Calculated properties

* potassium lead chromium oxide K2PbCr2O8 in R-3m, (0001) face: band alignment (HSE06, as a correction to r2SCAN+rVV10) lower of the HSE06 electron and hole injection barriers from GaAs 0.30 eV, hybrid-functional (HSE06) hole barrier ΔEv from GaAs for the most stable surface 0.30 eV, E_CBM − E_CBM(GaAs) for the most stable facet in HSE06 1.89 eV
* TbCuTe2 in P3m1, (10-12) surface: band alignment (HSE06, as a correction to r2SCAN+rVV10) (remark: a learned potential puts a cut that couldn't be used 0.11 J/m² lower; 4f levels left out) lower of the HSE06 electron and hole injection barriers from GaAs -0.34 eV, hybrid-functional (HSE06) hole barrier ΔEv from GaAs for the most stable surface -0.34 eV, E_CBM − E_CBM(GaAs) for the most stable facet in HSE06 -0.03 eV
* Tl2PbBe2F8 in R-3m, (0001) surface: band alignment (HSE06, as a correction to r2SCAN+rVV10) (remark: the crystal distorts in a learned potential) lower of the HSE06 electron and hole injection barriers from GaAs 1.60 eV, hybrid-functional (HSE06) hole barrier ΔEv from GaAs for the most stable surface 1.60 eV, E_CBM − E_CBM(GaAs) for the most stable facet in HSE06 2.61 eV
* TbOBr in R-3m, (0001) surface: band alignment (HSE06, as a correction to r2SCAN+rVV10) (remark: 4f levels left out) lower of the HSE06 electron and hole injection barriers from GaAs -0.68 eV, hybrid-functional (HSE06) hole barrier ΔEv from GaAs for the most stable surface 2.83 eV, E_CBM − E_CBM(GaAs) for the most stable facet in HSE06 -0.68 eV
* Ag2ZnSnS4 in I-42m, (001) surface: band alignment (HSE06, as a correction to r2SCAN+rVV10) lower of the HSE06 electron and hole injection barriers from GaAs -0.35 eV, hybrid-functional (HSE06) hole barrier ΔEv from GaAs for the most stable surface 0.25 eV, E_CBM − E_CBM(GaAs) for the most stable facet in HSE06 -0.35 eV
* CuZn2InSe4 in I-42m, (110) surface: band alignment (HSE06, as a correction to r2SCAN+rVV10) lower of the HSE06 electron and hole injection barriers from GaAs -0.49 eV, hybrid-functional (HSE06) hole barrier ΔEv from GaAs for the most stable surface 0.52 eV, E_CBM − E_CBM(GaAs) for the most stable facet in HSE06 -0.49 eV